Simulation summary

formula & space group & system & method & remark & result \\
\hline
Ti3NbO8 & P2/m & - & GFN1-xTB (tight binding) & - & average DOS within approximately ±0.4 eV of the Fermi level 0.330 states/eV per atom \\
Ga2InSbAs2 & P3m1 & neutral Ga on the As site (GaAs) (next to 3 Ga and 1 In), 24-atom cell & LDA & - & average DOS within approximately ±0.4 eV of the Fermi level 0.236 states/eV per atom \\
copper gallium disulfide & R-3m & neutral interstitial O atom (O_i), 28-atom cell & r2SCAN & - & average DOS within approximately ±0.4 eV of the Fermi level 0.142 states/eV per atom \\
LiBe2 & Fd-3m & - & PBE+D4 & - & average DOS within approximately ±0.4 eV of the Fermi level 0.247 states/eV per atom \\
Ti2CN & R-3m & O-on-N substitution (ON), 14.3% O & r2SCAN & - & average DOS within approximately ±0.4 eV of the Fermi level 0.323 states/eV per atom \\
NiCeAs & P63/mmc & neutral Ce vacancy (VCe), 24-atom cell & r2SCAN & doubtful & average DOS within approximately ±0.4 eV of the Fermi level 0.849 states/eV per atom; spin polarization P close to the Fermi level 61.20 % \\
MoW2NbS8 & P3m1 & neutral S vacancy (VS) (site 7 of 8), 36-atom cell & rVV10 & - & average DOS within approximately ±0.4 eV of the Fermi level 0.250 states/eV per atom \\
Ge2Si5C5 & Cm & - & LDA & - & average DOS within approximately ±0.4 eV of the Fermi level 0.134 states/eV per atom \\